Formula, Space group, Functional, Result, measured
CuPb₄RbTe₅, I-4, DFT-r2SCAN, lightest principal electron mass 0.16 m0; heaviest principal electron mass 0.75 m0; electron DOS mass 1.17 m0; energy separation to the next conduction band at the CBM 0.29 eV; minimum energy separation to the next conduction band for states near the CBM 0.13 eV; minimum eigenvalue of the hole effective-mass tensor 1.87 m0, -
α-NaSbS₂, -, DFT-r2SCAN, lightest principal electron mass 0.24 m0; heaviest principal electron mass 6.30 m0; electron DOS mass 1.86 m0; energy separation to the next conduction band at the CBM 0.09 eV; minimum energy separation to the next conduction band for states near the CBM 0.00 eV; absolute CBM offset between spin channels 0.00 eV, -
SrBi2O4, C2/m, DFT-PBEsol, lightest principal electron mass 0.26 m0; heaviest principal electron mass 6.44 m0; electron DOS mass 1.23 m0; energy separation to the next conduction band at the CBM 0.42 eV; minimum energy separation to the next conduction band for states near the CBM 0.23 eV; minimum eigenvalue of the hole effective-mass tensor 1.36 m0, -
SrBaO₂, Pmmn, DFT-r2SCAN, lightest principal electron mass 0.40 m0; heaviest principal electron mass 0.90 m0; electron DOS mass 0.68 m0; energy separation to the next conduction band at the CBM 1.43 eV; minimum energy separation to the next conduction band for states near the CBM 0.00 eV; absolute CBM offset between spin channels 0.00 eV, -
HfSb₂O₆, P3, r2SCAN+D4, lightest principal electron mass 0.65 m0; heaviest principal electron mass 0.81 m0; electron DOS mass 1.28 m0; energy separation to the next conduction band at the CBM 1.78 eV; minimum energy separation to the next conduction band for states near the CBM 1.62 eV; minimum eigenvalue of the hole effective-mass tensor 0.44 m0, -
chalcopyrite SnZnAs₂, -, r2SCAN+rVV10, lightest principal electron mass 0.03 m0; heaviest principal electron mass 0.04 m0; electron DOS mass 0.03 m0; energy separation to the next conduction band at the CBM 1.05 eV; minimum energy separation to the next conduction band for states near the CBM 0.95 eV; minimum eigenvalue of the hole effective-mass tensor 0.36 m0, hole mass = 0.5 m_e (preliminary value)
Cu₂Mg₂Sr₃P₄, P-3m1, DFT-PBE, lightest principal electron mass 0.64 m0; heaviest principal electron mass 0.80 m0; electron DOS mass 1.40 m0; energy separation to the next conduction band at the CBM 0.16 eV; minimum energy separation to the next conduction band for states near the CBM 0.05 eV; minimum eigenvalue of the hole effective-mass tensor 0.23 m0, -
LuBr3, R-3, DFT-r2SCAN, lightest principal electron mass 1.05 m0; heaviest principal electron mass 27.8 m0; electron DOS mass 6.73 m0; energy separation to the next conduction band at the CBM 0.40 eV; minimum energy separation to the next conduction band for states near the CBM 0.05 eV; minimum eigenvalue of the hole effective-mass tensor 0.64 m0, -
NaTaO2, P63/mmc, "a calculation of effective masses (r2SCAN on HSE06's structure, without spin-orbit coupling)", lightest principal electron mass 0.76 m0; heaviest principal electron mass 1.94 m0; electron DOS mass 4.05 m0; energy separation to the next conduction band at the CBM 0.55 eV; minimum energy separation to the next conduction band for states near the CBM 0.25 eV; ⟨m_h*⟩ 0.70 m0, -
NiMg₂H₄, I-42m, r2SCAN+rVV10, lightest principal electron mass 0.40 m0; heaviest principal electron mass 0.71 m0; electron DOS mass 0.95 m0; energy separation to the next conduction band at the CBM 0.82 eV; minimum energy separation to the next conduction band for states near the CBM 0.79 eV; absolute CBM offset between spin channels 0.00 eV, -
YSeI, Pmmn, r2SCAN+rVV10, lightest principal electron mass 0.62 m0; heaviest principal electron mass 1.58 m0; electron DOS mass 1.66 m0; energy separation to the next conduction band at the CBM 0.45 eV; minimum energy separation to the next conduction band for states near the CBM 0.00 eV; minimum eigenvalue of the hole effective-mass tensor 0.76 m0, -
Zn₃HgSe₄, I-42m, DFT-r2SCAN, lightest principal electron mass 0.10 m0; heaviest principal electron mass 0.11 m0; electron DOS mass 0.10 m0; energy separation to the next conduction band at the CBM 2.25 eV; minimum energy separation to the next conduction band for states near the CBM 2.15 eV; minimum eigenvalue of the hole effective-mass tensor 0.62 m0, -
Na₂Ge₂AsP, R3m, DFT-PBE, lightest principal electron mass 0.22 m0; heaviest principal electron mass 0.43 m0; electron DOS mass 0.90 m0; energy separation to the next conduction band at the CBM 1.14 eV; minimum energy separation to the next conduction band for states near the CBM 0.93 eV; minimum eigenvalue of the hole effective-mass tensor 0.16 m0, -
HfZnN₂, P3m1, DFT-r2SCAN, lightest principal electron mass 0.75 m0; heaviest principal electron mass 4.33 m0; electron DOS mass 7.40 m0; energy separation to the next conduction band at the CBM 2.08 eV; minimum energy separation to the next conduction band for states near the CBM 1.73 eV; minimum eigenvalue of the hole effective-mass tensor 0.44 m0, -
calcite-type InBO₃, -, DFT-r2SCAN, lightest principal electron mass 0.39 m0; heaviest principal electron mass 0.64 m0; electron DOS mass 0.45 m0; energy separation to the next conduction band at the CBM 3.54 eV; minimum energy separation to the next conduction band for states near the CBM 3.37 eV; minimum eigenvalue of the hole effective-mass tensor 1.41 m0, -
ZnGe4S5, P3m1, r2SCAN+rVV10, lightest principal electron mass 0.39 m0; heaviest principal electron mass 0.44 m0; electron DOS mass 1.42 m0; energy separation to the next conduction band at the CBM 0.99 eV; minimum energy separation to the next conduction band for states near the CBM 0.69 eV; absolute CBM offset between spin channels 0.00 eV, -
Sn₂CsBr₅, I4/mcm, DFT-r2SCAN, lightest principal electron mass 0.303 m0; electron DOS mass 1.285 m0; energy separation to the next conduction band at the CBM 0.41 eV; minimum eigenvalue of the hole effective-mass tensor 2.753 m0; largest principal effective mass of holes 7.178 m0; valence-band DOS effective mass 6.96 m0, -
RhAlO₃, P6₃/mmc, DFT-r2SCAN, lightest principal electron mass 1.34 m0; heaviest principal electron mass 1.37 m0; electron DOS mass 4.13 m0; energy separation to the next conduction band at the CBM 0.40 eV; minimum energy separation to the next conduction band for states near the CBM 0.16 eV; absolute CBM offset between spin channels 0.00 eV, -
ZrGeTe₃Se, P2₁/m, DFT-r2SCAN, lightest principal electron mass 0.50 m0; heaviest principal electron mass 0.98 m0; electron DOS mass 0.92 m0; energy separation to the next conduction band at the CBM 0.67 eV; minimum energy separation to the next conduction band for states near the CBM 0.49 eV; absolute CBM offset between spin channels 0.00 eV, -
In₂Se₂S, R3m, DFT-r2SCAN, lightest principal electron mass 0.13 m0; heaviest principal electron mass 0.14 m0; electron DOS mass 0.13 m0; energy separation to the next conduction band at the CBM 2.29 eV; minimum energy separation to the next conduction band for states near the CBM 2.19 eV; minimum eigenvalue of the hole effective-mass tensor 0.64 m0, -
Ca3FeAs3, Pnma, DFT-r2SCAN, lightest principal electron mass 0.84 m0; heaviest principal electron mass 40.75 m0; electron DOS mass 6.46 m0; energy separation to the next conduction band at the CBM 0.00 eV; minimum energy separation to the next conduction band for states near the CBM 0.00 eV; absolute CBM offset between spin channels 0.00 eV, -
RaPoO3, R3c, DFT-r2SCAN, lightest principal electron mass 0.50 m0; heaviest principal electron mass 0.67 m0; electron DOS mass 1.45 m0; energy separation to the next conduction band at the CBM 0.06 eV; minimum energy separation to the next conduction band for states near the CBM 0.00 eV; minimum eigenvalue of the hole effective-mass tensor 0.49 m0, -
Al₂LiCsSb₂, P3m1, DFT-r2SCAN, lightest principal electron mass 0.27 m0; heaviest principal electron mass 1.08 m0; electron DOS mass 0.97 m0; energy separation to the next conduction band at the CBM 0.24 eV; minimum energy separation to the next conduction band for states near the CBM 0.22 eV; minimum eigenvalue of the hole effective-mass tensor 0.14 m0, -
In₆Te₂Se₇, P31m, DFT-PBE, lightest principal electron mass 0.10 m0; heaviest principal electron mass 0.17 m0; electron DOS mass 0.11 m0; energy separation to the next conduction band at the CBM 1.66 eV; minimum energy separation to the next conduction band for states near the CBM 1.56 eV; minimum eigenvalue of the hole effective-mass tensor 1.14 m0, -